First-principles data

Within PBEsol on HSE06 geometries, a defect pair of a substitutional In impurity at the Sn site and a substitutional Nb impurity at the Sn site in rutile tin dioxide (charge +1, spin 1/2, about Cs symmetry) is found to have a total spin population on the In atoms of 0.00 electrons, a total spin population on the Nb atoms of 0.00 electrons, a total spin population on the O atoms of 1.03 electrons and a total spin population on the Sn atoms of -0.03 electrons.